First-principles data

We ran r2SCAN meta-GGA on Ba<sub>2</sub>AuGa in P2<sub>1</sub>/m, No. 11 and found that its states at the Fermi level per eV per atom of its element (Ba 5d) is 0.54, its states at the Fermi level per eV per atom of its element (Au 5d) is 0.046, its states at the Fermi level per eV per atom of its element (Ga 4s) is 0.021 and its states at the Fermi level per eV per atom of its element (Ga 4p) is 0.49.
We ran r2SCAN meta-GGA on Ba<sub>5</sub>Rh<sub>2</sub>Au in I4/mcm, No. 140 and found that its interband ε2 (0.5 eV) is 51, its interband ε2 (0.75 eV) is 26, its interband ε2 (1 eV) is 24, its interband ε2 (1.25 eV) is 19, its interband ε2 (1.5 eV) is 21 and its interband ε2 (2 eV) is 16.
When Rb<sub>2</sub>KInCl<sub>4</sub> in P2/m, No. 10 is calculated with r²SCAN+rVV10, the energy above hull is 56 meV/atom, the cohesive energy is 3.25 eV/atom and the density is 2.93 g/cm³.
When PtSO<sub>4</sub> in Cc, No. 9 is calculated with r²SCAN+rVV10, the formation energy is -1.0 eV per atom.